DFT results

crystal	space group	system	theory	remark	lattice thermal conductivity at 300 K (1e21 defects/cm³) [W/(m K)]
3C-SiC	F-43m	Na on C's site, charge +3, Na relaxed off the site, no free-carrier scattering	PBEsol (partly with r2SCAN force constants) + T-matrix and Boltzmann transport	the same calculation in r2SCAN missed its lab check on dopants that give free carriers; the defect's scattering is probably a little low; rough, as it's largely extrapolated to long waves; from a small supercell, whose images affect the defect strongly; rough, as a distortion around the defect is nearly unstable	36.5